A bromine dopant on a tellurium site (site 2 of 2) in Pt3SSe3Te2 (Cm) (1 of 12 replaced) was studied in rev-vdW-DF2 (remark: doubtful: it includes the strain energy of another functional's geometry), where its substitution energy E_sub equals 0.11 eV.
Within SCAN+rVV10, a tantalum dopant on a tungsten site (site 1 of 2) in W2Ru5Co (Amm2) (1 of 8 replaced) is found to have a N(E) within ~0.4 eV of EF of 0.925 states/eV per atom.
Within DFT (PBEsol), CuAgGe2P2S2 (Pm) is found to have a N(E) within ~0.4 eV of EF of 0.151 states/eV per atom and a formation energy referenced to the R3m phases of CuGePS and AgGePS of 14.14 meV per atom.
A scandium dopant on a hafnium site in HfAsP (P4/nmm) (1 of 8 replaced) was studied in DFT (PBEsol) (remark: doubtful), where its substitution energy E_sub equals -0.08 eV.